We ran DFT-r2SCAN on Y4C2P in Cmcm and found that its calculated band gap is 0.00 eV. We ran DFT-HSE06 on Ba₂CeNpO₆ in Fm3̄m, #225 and found that its calculated band gap is 2.38 eV. When Li₃MnV₂S₆ in C2/m, #12 is calculated with DFT-HSE06, the calculated band gap is 0.97 eV. We ran DFT-HSE06 on cubic double perovskite Ba₂MgOsO₆ and found that its calculated band gap is 0.80 eV. When Sr₃PaPu₂N₆ in C2/m, #12 is calculated with DFT-HSE06, the calculated band gap is 0.59 eV. When rock salt silver(I) bromide in Fm3̄m, #225 is calculated with GW (G0W0 from r²SCAN), the calculated band gap is 2.60 eV. In experiments on AgBr (Fm-3m), the band gap is 2.6 eV (optical excitation energy). We ran G0W0 from PBE on chalcopyrite copper aluminium diselenide (with r2SCAN cell and atomic positions) and found that its calculated band gap is 2.33 eV. Experimentally, CuAlSe2 (I-42d) has a band gap of 2.7 eV (chalcopyrite, 298 K). We ran DFT-HSE06 on Li2NiRhO4 in P2/m and found that its calculated band gap is 0.26 eV.